[SevenNet-l3i5 (machine-learned potential)] CsRbPdH4 in No. 47: formation energy per atom = -0.26 eV per atom
[r2SCAN meta-GGA] ZnSF in C2: average volume per atom = 19.8 Å3/atom
[r2SCAN meta-GGA] Fe3GaSn2 in No. 191: average volume per atom = 17.1 Å3/atom
[HSE12s] YbNi2Si2 in No. 139, +1.5% biaxial strain parallel to (100): density of states N(E) averaged over approximately E_F ± 0.2 eV = 0.460 states/eV per atom, E(ε) − E(0) = 4.223 meV per atom, average of the two in-plane principal stresses (tension taken as positive) = 2.943 GPa